Calculated properties

Pb5S2Se2Te [C2/m], -0.75% uniaxial strain along [010] by DFT-HSE06 -> a 13.74 Å, lattice parameter b 6.157 Å, lattice constant c 9.722 Å, mass per unit volume 7.893 g/cm3, nearest-neighbor distance averaged over all atoms 2.974 Å, shortest S–neighbor distance in the first coordination shell 2.907 Å
rhombohedral HfWTi$_3$C$_5$ [R3m], at 6 GPa by DFT-r2SCAN -> a 3.089 Å, lattice constant c 37.88 Å, mass per unit volume 9.007 g/cm3, nearest-neighbor distance averaged over all atoms 2.173 Å, shortest Hf–neighbor distance in the first coordination shell 2.243 Å, largest Hf–ligand distance in the first coordination shell 2.254 Å
Y4AgZn [P4/mmm] by DFT-r2SCAN -> a 3.578 Å, lattice constant c 12.67 Å, mass per unit volume 5.413 g/cm3, nearest-neighbor distance averaged over all atoms 3.095 Å
orthorhombic C$_2$H$_6$Br$_5$SeTa [Cmc2$_1$], at 4 GPa by r2SCAN+D3(BJ) -> a 8.044 Å, lattice parameter b 11.41 Å, lattice constant c 10.72 Å, mass per unit volume 4.654 g/cm3, nearest-neighbor distance averaged over all atoms 1.685 Å, shortest C–neighbor distance in the first coordination shell 1.083 Å
tetragonal Lu$_2$MoO$_6$ [I$\bar{4}$2m] by DFT-HSE06 -> a 4.031 Å, lattice constant c 15.16 Å, mass per unit volume 7.306 g/cm3, nearest-neighbor distance averaged over all atoms 1.971 Å
tetragonal La$_5$SbBi$_4$ [I4/m], -2% [001] uniaxial strain by DFT-r2SCAN -> a 10.53 Å, lattice constant c 6.505 Å, mass per unit volume 7.610 g/cm3, nearest-neighbor distance averaged over all atoms 3.253 Å, shortest La–neighbor distance in the first coordination shell 3.253 Å, largest La–ligand distance in the first coordination shell 3.351 Å
orthorhombic C$_2$Si$_3$ [Imma] by DFT-r2SCAN -> a 3.175 Å, lattice parameter b 3.229 Å, lattice constant c 24.01 Å, mass per unit volume 2.923 g/cm3, nearest-neighbor distance averaged over all atoms 1.894 Å, shortest Si–neighbor distance in the first coordination shell 1.893 Å
ZrTaMo2S8 [Pmm2], +2% biaxial strain in the (010) plane by r2SCAN+rVV10 -> a 3.367 Å, lattice parameter b 12.17 Å, lattice constant c 5.885 Å, mass per unit volume 4.963 g/cm3, nearest-neighbor distance averaged over all atoms 2.454 Å, shortest Zr–neighbor distance in the first coordination shell 2.526 Å
trigonal Sn$_3$Sb$_2$Se$_6$ [P$\bar{3}$1m] by DFT-r2SCAN -> a 7.065 Å, lattice constant c 7.353 Å, mass per unit volume 5.609 g/cm3, nearest-neighbor distance averaged over all atoms 2.930 Å, shortest Sb–neighbor distance in the first coordination shell 2.901 Å, largest Sb–ligand distance in the first coordination shell 2.901 Å
In3Al2P2N2As [Pm], +3% uniaxial strain along [001] by DFT-r2SCAN -> a 6.566 Å, lattice parameter b 3.776 Å, lattice constant c 16.13 Å, mass per unit volume 4.731 g/cm3, nearest-neighbor distance averaged over all atoms 2.205 Å, shortest Al–neighbor distance in the first coordination shell 1.902 Å
triclinic C$_6$H$_{14}$N$_2$Te$_{10}$ [P$\bar{1}$] by rVV10 -> a 6.009 Å, lattice parameter b 9.333 Å, lattice constant c 11.32 Å, mass per unit volume 4.029 g/cm3, nearest-neighbor distance averaged over all atoms 1.530 Å, shortest H–neighbor distance in the first coordination shell 1.101 Å
tetragonal NbPt$_6$Ga [P4/mmm] by DFT-r2SCAN -> a 3.953 Å, lattice constant c 7.867 Å, mass per unit volume 18.01 g/cm3, nearest-neighbor distance averaged over all atoms 2.776 Å
monoclinic CGeSi$_3$ [C2/m], at 8 GPa by DFT-PBEsol -> a 11.48 Å, lattice parameter b 3.411 Å, lattice constant c 8.819 Å, mass per unit volume 3.693 g/cm3, nearest-neighbor distance averaged over all atoms 2.010 Å, shortest Ge–neighbor distance in the first coordination shell 2.034 Å
tetragonal MnFeCoNi [I$\bar{4}$m2], at 12 GPa by DFT-PBEsol -> a 3.402 Å, lattice constant c 6.839 Å, mass per unit volume 9.581 g/cm3, nearest-neighbor distance averaged over all atoms 2.406 Å, shortest Mn–neighbor distance in the first coordination shell 2.406 Å, largest Mn–ligand distance in the first coordination shell 2.412 Å
monoclinic SrAuO$_2$ [C2/m], -0.5% [010] uniaxial strain by DFT-HSE06 -> a 7.096 Å, lattice parameter b 9.822 Å, lattice constant c 3.642 Å, mass per unit volume 8.285 g/cm3, nearest-neighbor distance averaged over all atoms 2.157 Å, shortest Sr–neighbor distance in the first coordination shell 2.579 Å
orthorhombic Al$_4$NAs$_3$ [Amm2] by DFT-r2SCAN -> a 3.782 Å, lattice parameter b 7.602 Å, lattice constant c 10.66 Å, mass per unit volume 3.757 g/cm3, nearest-neighbor distance averaged over all atoms 2.188 Å, shortest Al–neighbor distance in the first coordination shell 1.972 Å
MoP [P63/mmc], -2% biaxial strain in the (0001) plane by DFT-r2SCAN -> a 3.165 Å, lattice constant c 6.490 Å, mass per unit volume 7.486 g/cm3, nearest-neighbor distance averaged over all atoms 2.444 Å, shortest Mo–neighbor distance in the first coordination shell 2.444 Å, largest Mo–ligand distance in the first coordination shell 2.444 Å [lab value: unstrained MoP (hexagonal, P-6m2): density 7.34 g/cm³ (298 K)]
InGa5B2P8 [R3m], +0.8% uniaxial strain along [0001] by DFT-r2SCAN -> a 3.735 Å, lattice constant c 74.76 Å, mass per unit volume 4.043 g/cm3, nearest-neighbor distance averaged over all atoms 2.230 Å, shortest B–neighbor distance in the first coordination shell 1.963 Å, largest B–ligand distance in the first coordination shell 1.964 Å
orthorhombic Rb$_4$O$_8$ICl$_3$ [Imm2] by DFT-r2SCAN -> a 6.449 Å, lattice parameter b 15.67 Å, lattice constant c 6.495 Å, mass per unit volume 3.558 g/cm3, nearest-neighbor distance averaged over all atoms 1.972 Å, shortest O–neighbor distance in the first coordination shell 1.573 Å
Sc5Co4Pd [P4/mmm], -1% biaxial strain in the (001) plane by DFT-r2SCAN -> a 3.062 Å, lattice constant c 16.37 Å, mass per unit volume 6.136 g/cm3, nearest-neighbor distance averaged over all atoms 2.691 Å, shortest Pd–neighbor distance in the first coordination shell 2.858 Å, largest Pd–ligand distance in the first coordination shell 3.424 Å
trigonal Mo$_2$Re$_2$S$_7$Se [P3m1], at 2 GPa by r2SCAN+D3(BJ) -> a 3.164 Å, lattice constant c 24.05 Å, mass per unit volume 6.912 g/cm3, nearest-neighbor distance averaged over all atoms 2.399 Å, shortest Re–neighbor distance in the first coordination shell 2.361 Å, largest Re–ligand distance in the first coordination shell 2.548 Å
monoclinic SbSe$_2$ [C2/m] by HSE06+D3 -> a 16.21 Å, lattice parameter b 4.047 Å, lattice constant c 12.33 Å, mass per unit volume 5.634 g/cm3, nearest-neighbor distance averaged over all atoms 2.504 Å, lattice angle β of the conventional cell 125.3 deg
orthorhombic TaRhCoPt [Pmmm], +0.5% [001] uniaxial strain by DFT-PBEsol -> a 3.730 Å, lattice parameter b 3.817 Å, lattice constant c 3.883 Å, mass per unit volume 16.16 g/cm3, nearest-neighbor distance averaged over all atoms 2.668 Å, shortest Ta–neighbor distance in the first coordination shell 2.668 Å
delafossite CuAlO$_2$ [R$\bar{3}$m], -1% [0001] uniaxial strain by DFT-HSE06 -> a 2.859 Å, lattice constant c 16.79 Å, mass per unit volume 5.138 g/cm3, nearest-neighbor distance averaged over all atoms 1.862 Å, shortest Cu–neighbor distance in the first coordination shell 1.849 Å, largest Cu–ligand distance in the first coordination shell 1.849 Å [lab value: unstrained CuAlO2 (delafossite, R-3m): a = 2.857, c = 16.939 Å, density 5.06 g/cm³]
MgPd2Zn [Fm-3m] by DFT-r2SCAN -> a 6.167 Å, mass per unit volume 8.569 g/cm3, nearest-neighbor distance averaged over all atoms 2.670 Å
trigonal NaLiSc$_2$S$_4$ [P3m1], under biaxial strain of -1.5% in the (0001) plane by DFT-HSE06 -> a 3.653 Å, lattice constant c 26.02 Å, mass per unit volume 2.740 g/cm3, nearest-neighbor distance averaged over all atoms 2.613 Å, shortest Li–neighbor distance in the first coordination shell 2.626 Å, largest Li–ligand distance in the first coordination shell 2.754 Å
monoclinic GeF$_4$ [C2/c] by HSE06+D3 -> a 9.187 Å, lattice parameter b 4.478 Å, lattice constant c 8.562 Å, mass per unit volume 3.147 g/cm3, nearest-neighbor distance averaged over all atoms 1.690 Å, lattice angle β of the conventional cell 117.1 deg [lab value: GeF4 (phase not stated): density 3.148 g/cm³ (78 K)]
orthorhombic Sc$_5$As$_4$Te [Immm] by DFT-r2SCAN -> a 3.922 Å, lattice parameter b 5.578 Å, lattice constant c 19.70 Å, mass per unit volume 5.025 g/cm3, nearest-neighbor distance averaged over all atoms 2.722 Å
Ba2SrAl2SnO9 [P-3m1], +0.75% biaxial strain in the (0001) plane by DFT-r2SCAN -> a 5.640 Å, lattice constant c 6.812 Å, mass per unit volume 6.008 g/cm3, nearest-neighbor distance averaged over all atoms 2.110 Å, shortest O–neighbor distance in the first coordination shell 1.929 Å, largest O–ligand distance in the first coordination shell 2.071 Å
rhombohedral Hf$_4$C$_3$ [R$\bar{3}$m] by DFT-r2SCAN -> a 3.290 Å, lattice constant c 31.86 Å, mass per unit volume 12.51 g/cm3, nearest-neighbor distance averaged over all atoms 2.263 Å
monoclinic In$_5$GaN$_2$As$_4$ [Cm], under biaxial strain of -3% in the (010) plane by DFT-r2SCAN -> a 20.25 Å, lattice parameter b 4.092 Å, lattice constant c 6.803 Å, mass per unit volume 6.074 g/cm3, nearest-neighbor distance averaged over all atoms 2.299 Å, shortest As–neighbor distance in the first coordination shell 2.473 Å
trigonal Hg$_3$SSe$_2$ [P3m1], +2% [0001] uniaxial strain by DFT-r2SCAN -> a 4.289 Å, lattice constant c 21.63 Å, mass per unit volume 7.630 g/cm3, nearest-neighbor distance averaged over all atoms 2.640 Å, shortest Se–neighbor distance in the first coordination shell 2.672 Å, largest Se–ligand distance in the first coordination shell 2.707 Å